DFT results

[r²SCAN with a full core hole] amorphous InZnO_x (In/Zn = 1/1), O atom (of a hydroxyl; neighbours Zn at 2.04 Å (which has 4 O), In at 2.21 Å (6 O), In at 2.25 Å (6 O); H at 1.008 Å; 1.01 Å from the defect) at interstitial H (charge +1; as a hydroxyl; nearest metals In at 2.3 Å, Zn at 2.5 Å, In at 2.6 Å, In at 2.6 Å and In at 2.9 Å) (remark: such values missed their lab check; a learned potential made the glass): chemical shift of the O K absorption edge onset vs. the same atom with the defect absent = 1.80 eV, O K-edge XANES centroid shift (same atom, with defect minus without) = 0.91 eV
[r²SCAN+rVV10] polar orthorhombic (Pca21) Hf0.5Zr0.5O2 with Nb on 12.5% of the cation sites and N on 6.25% of the anion sites, stress-free, one quasi-random Hf14Zr14Nb4O60N4 cell, single domain, axis 1 the long one and 3 along the polarization as counted from fluorite (remark: not checked against measurements): elastic constant C44 = 91 GPa, elastic constant C55 = 92 GPa, elastic constant C66 = 130 GPa
[DFT (r2SCAN)] amorphous In-Zn oxide (In:Zn = 1:5), O atom (neighbours Zn at 1.88 Å (which has 4 O), Zn at 1.93 Å (4 O), In at 2.07 Å (5 O); 3.32 Å from the defect) at an O vacancy (charge 0; the missing O was bonded to 3 In; nearest metals In at 1.8 Å, In at 1.9 Å, In at 2.3 Å, Zn at 3.1 Å and Zn at 3.2 Å) (remark: such values missed their lab check; a learned potential made the glass): NQCC C_Q for ¹⁷O = 4.18 MHz, quadrupolar asymmetry parameter ηQ = 0.55
[harmonic transition-state theory on RPBE//rev-vdW-DF2] reaction Al(MeCp)(CH3)* → Al(MeCp)* + CH3* on Al/Sc-terminated Al3Sc(111): log10 kf(200 °C) in s⁻¹ = 6.9, log10 kf(300 °C) in s⁻¹ = 8.0, log10 kf(400 °C) in s⁻¹ = 8.7, log10(k_rev/s⁻¹) at 300 °C, per site at unit coverages = 3.9
[r²SCAN+rVV10] hydroxylated α-quartz SiO₂(0001) surface with a geminal silanol density of 9.7 OH/nm², etch step (*O)2SiF2 + HF(g) + H2O(g) → (*O)SiF3 + *OH + H2O(g) (HF breaking the Si-O back bond, with H2O as the proton's relay), in-plane supercell area: 1.44 nm2 (remark: this method missed its lab check on barriers; a better way to the gas may need less; a higher saddle may lie on the way; a lower path may exist; the saddle covers only a later part of the step): Ea,overall (largest rise from any state to a later one, incl. desorption) = 1.27 eV
[HSE06 on r²SCAN geometries] amorphous InZnO_x (In/Zn = 1/3), In atom (with a share of the trapped electrons; neighbours O at 2.17, 2.22, 2.24 and 2.52 Å; nearest metal Zn at 2.82 Å; 1.39 Å from the defect) at an O vacancy (charge 0; the missing O was bonded to 2 In and 2 Zn; nearest metals In at 1.4 Å, Zn at 2.1 Å, In at 2.7 Å, Zn at 3.2 Å and Zn at 3.3 Å) (remark: such values missed their lab check, which had only other elements; a learned potential made the glass; includes a lasting rearrangement of the glass): ¹¹⁵In NQCC (C_Q) = -263 MHz, quadrupolar asymmetry parameter ηQ = 0.51
[rev-vdW-DF2] Ni(111) slab with a PF₃ adsorbate layer, periodic surface cell of 0.85 square nanometres (remark: at best metastable in rev-vdW-DF2; a forced packing, past saturation): WF at 7.1 per nm² = 5.97 eV, q_Bader per adsorbate (average, 7.1 nm⁻²) = -0.07 e
[r²SCAN on HSE06 geometries] diamond cubic Si (Fd-3m), Se on Si's site next to a vacancy of Si, charge +1, spin 1/2, about Cs symmetry, nucleus: Si with 4 Si at 2.36 Å, 3.81 Å from the atom with the most spin: net spin within the atom's Voronoi cell = 0.036 electrons